[r2SCAN] Lu3GaC [Pm-3m]: atomic volume = 20.6 Å³/atom
[r²SCAN+U] TiHfAuO5 [Pbcn, #60]: theoretical electronic band gap = 1.65 eV
[r2SCAN] Cr4Si3 [C2/m, #12]: theoretical electronic band gap = 0.00 eV
[r2SCAN] Co3Si [Fm-3m, #225]: G = 102 GPa, Young's modulus of elasticity = 266 GPa
[PBEsol+DMFT at 600 K with a fixed double counting] SrLa5Ni2N6 [P4mm], double counting: fixed, bands: pbesol, kelvin: 600: magnetic-ion contribution to the states at the poorer edge of the DMFT gap (0 if there is no gap or a wide band sets it) = 0.00 %
[r2SCAN] GeIrO3 [Pm, #6]: formation energy from the elements = -1.29 eV per atom
[B3LYP] Ti2Dy2O7 [C2/m, #12] (remark: 4f moments left out): magnetization M = 0.00 μB/atom
[r²SCAN+rVV10] Th2NdSb3Te (111) surface [Cc, #9]: surface energy γ = 1.05 J/m^2
[r2SCAN] VAlCa2O6 [Cc, #9]: formation energy from the elements = -3.12 eV per atom
[r2SCAN] Al2VLa [P-1, #2]: formation energy from the elements = -0.34 eV per atom
[r²SCAN+rVV10] K2BaTe2 [P4/nmm]: magnetization M = 0.00 μB/atom
[r²SCAN+U] Fe10CoMg4O20 [I41/a, #88]: largest local moment = 4.03 μ_B, saturation magnetic polarisation J_s = 1.44 T, ferromagnetic stabilization energy relative to the lowest competing magnetic order = -25 meV per magnetic atom